Calculations on the reaction SiH2(g) → SiH2* (addition to dangling bonds; the Si atom bridges the two sites) at two bonded surface atoms (bare Si and bare C) on otherwise H-covered 4H-SiC(11$\bar{2}$0) (cell cross-section 1.07 nm² parallel to the surface) with ωB97M-V//r²SCAN+rVV10 (remark: not checked against measurements; a structure isn't fully relaxed) yield a reaction energy (from the separated reactants to the product) of -3.27 eV.
Calculations on a Ga atom (bonded to 5 O; to 4 O without the defect; 3.78 Å from the defect) at interstitial H (charge -1; as H on metal; nearest metals Zn at 1.7 Å, Zn at 1.7 Å, Zn at 2.4 Å, Zn at 3.1 Å and In at 3.1 Å) in amorphous 1:3:2 indium-gallium-zinc oxide with HSE06 on r²SCAN geometries (remark: such values missed their lab check; a learned potential made the glass; usually not the lowest form at this charge) yield a quadrupole coupling C_Q of ⁷¹Ga of 9.9 MHz.
Calculations on Sn at the Cu(111)/Ti(0001) coincidence interface (area per solute 0.66 nm², surface cell ratio 4:3, relative rotation 30°, residual Ti strain -0.6% / -0.6%) with RPBE (remark: the same calculation in r2SCAN missed its lab check; an idealized interface, with no sites tried inside the Ti; the conductor would break within itself first) yield a Rice-Wang change in the work of separation per solute atom (negative if embrittling) (solute on the Cu fracture surface) of -0.93 eV.
With r²SCAN on r²SCAN+rVV10 geometries, we obtain for an O atom (bonded to Mo) of intact adsorbed MoO2Cl2 on clean RuAl(110) surface (adsorbate coverage of 1.00 per nm²) (remark: partly dissociated, with a bond stretched by over 18%; at best metastable, as a reacted form is lower) a Bader charge of O (ground state) of -0.78 e, a Bader charge of O (with the core hole, counting its charge) of -0.58 e and an adsorbate's gain of Bader electrons with the core hole (which overstates the charge transfer) of 0.92.
Calculations on the reaction O2* → 2 O* on Ir(111) precovered with 1.2 (MeCp) per nm² (1.61 nm² of surface per periodic cell) with RPBE//rev-vdW-DF2 yield an activation barrier from the adsorbed reactant of 0.11 eV and a reverse activation barrier from the separately adsorbed products of 2.12 eV.
Calculations on polar orthorhombic Hf$_{0.5}$Zr$_{0.5}$O$_2$ with Ti substituting for 6.25% of the cations (-2% biaxial strain relative to the polar phase's (111) plane, lowest-energy orientation for this phase, one Hf$_{15}$Zr$_{15}$Ti$_2$O$_{64}$ SQS cell) with r²SCAN+rVV10 yield a volume per cation site of 32.42 Å³ and a mean in-plane stress (positive if tensile) of -8.4 GPa.
With rev-vdW-DF2, we obtain for the band of the symmetric B-H stretch of BH2 bonded to Si (one mode per cell) at the reacting site after the step BH3(g) → BH2* + H* (at an adatom and the nearest rest atom (bare Si and bare Si)) on clean Si(111)-2×2 with adatoms (cell covering 1.5 square nanometres) (remark: not checked against measurements; the product may have lower forms) an infrared intensity (per cell, field normal to the surface) of 20 km/mol.
With r²SCAN+rVV10, we obtain for the reaction N-H* + Mo(NtBu)2(NMe2)2 → N-Mo(NtBu)2(NMe2)* + HNMe2 (Mo(NtBu)2(NMe2)2 = bis(tert-butylimido)bis(dimethylamido)molybdenum) at a full inhibitor layer of butanal (bound by butanal → C4H8O*; 0.9 per nm²) on amorphous Si3N4 with 4.3 NH2 and 4.3 NH per nm² (1.16 nm² cell) (remark: one patch of a glass that a learned potential made; the slab has a lower form) a Bader charge of the reacting H atom at the transition state of 0.50 e and a Bader charge of the reacting Mo atom at the transition state of 2.26 e.
With PW6B95-D3(BJ)//ωB97X-D3(BJ), we obtain for the gas-phase reaction Si(CH3)3(NHSi(CH3)3) + SiH3NHSiH3 → Si(CH3)3(N(SiH3)2) + Si(CH3)3(NH2) (second reactant: a molecular model of an imide bridge; surface modeled: silicon nitride) (remark: not checked against measurements) an activation enthalpy at 298 K (from separated reactants, singlet path) of 127.5 kJ/mol.
Calculations on a Si vacancy with added 3 H near the interface of SiO2 on the polar faces of 4H-SiC (3.2 Å into the 4H-SiC from its (0001) silicon-face interface with SiO$_2$ (interface 1)) with HSE06 (remark: one site in one model; shallow levels aren't counted) yield a stable charge with the Fermi level at the VBM of 4H-SiC of 0.00 e and a stable charge with the Fermi level at the CBM of 4H-SiC of -1 e.
Calculations on a Ta$_\text{Zn}$ center in zinc oxide (ZnO) (1E20 defects/cc, defect charge +3, free-carrier scattering off) with PBEsol (partly with r²SCAN force constants) + T-matrix and Boltzmann transport (remark: the same calculation in r2SCAN missed its lab check on dopants that give free carriers) yield a mean phonon-defect scattering rate from the mass change alone (1.5 THz) of 8.0 ns⁻¹, a mean phonon-defect scattering rate from the mass change alone (2 THz) of 68 ns⁻¹, a mean phonon-defect scattering rate from the mass change alone (3 THz) of 27 ns⁻¹ and a mean phonon-defect scattering rate from the mass change alone (4 THz) of 22 ns⁻¹.
Calculations on an O atom (bonded to 2 In and 1 Ga; to 3 In and 1 Ga without the defect; 2.94 Å from the defect) at an O vacancy (charge +2; the missing O was bonded to 3 In and 1 Ga; nearest metals Ga at 2.1 Å, In at 2.4 Å, In at 2.6 Å, Ga at 3.2 Å and In at 3.3 Å) in amorphous indium gallium oxide with an atomic In:Ga ratio of 2:1 with HSE06 on r²SCAN geometries (remark: such values missed their lab check; a learned potential made the glass) yield a quadrupole coupling C_Q of ¹⁷O of 6.22 MHz.
With scalar-relativistic Hartree-Fock, we obtain for an isolated system of one neutral helium atom and one neutral barium atom (lowest state found, E(AB) − E(A) − E(B)) (remark: not checked against measurements) an interaction energy (0.1 Å apart) of 7465.2 eV, an interaction energy (0.125 Å apart) of 5178.4 eV, an interaction energy (0.15 Å apart) of 3799.8 eV, an interaction energy (0.2 Å apart) of 2265.9 eV, an interaction energy (0.25 Å apart) of 1446.7 eV and an interaction energy (0.3 Å apart) of 967.2 eV.
Calculations on the gas-phase reaction Hf(CH2Ph)(NMe2)3 → Hf(NMe2)3 + CH2Ph with a collision-limit estimate on r²SCAN-D4//PBE0-D3(BJ) (remark: not checked against measurements) yield a log10 of an upper bound on the high-pressure rate constant in s⁻¹ (200 °C) of -10.3, a log10 of an upper bound on the high-pressure rate constant in s⁻¹ (300 °C) of -5.0 and a log10 of an upper bound on the high-pressure rate constant in s⁻¹ (400 °C) of -1.2.
Calculations on an Er$_\text{Ga}$ center in β-gallium oxide in C2/m (octahedral Ga site, neutral charge state, defect concentration 1 × 10²⁰ cm⁻³) with HSE06 (partly with r²SCAN force constants) + T-matrix and Boltzmann transport (remark: the same calculation in r2SCAN missed its lab check) yield a mean phonon-defect scattering rate (1.5 THz) of 5.0 ns⁻¹, a mean phonon-defect scattering rate (2 THz) of 78 ns⁻¹, a mean phonon-defect scattering rate (3 THz) of 91 ns⁻¹, a mean phonon-defect scattering rate (4 THz) of 67 ns⁻¹ and a mean phonon-defect scattering rate (6 THz) of 53 ns⁻¹.
With r²SCAN+rVV10, we obtain for single Ru atom on free-standing ML 1H-MoSe$_2$ with a pair of nearest-neighbour vacant Se columns (relaxed adsorption geometry) a Bader charge of Ru of -0.11 e, a Hirshfeld moment of Ru of 0.56 μB, a net spin moment of 0 μB, a shortest Ru-Mo distance of 2.44 Å and a shortest Ru-Se distance of 2.52 Å.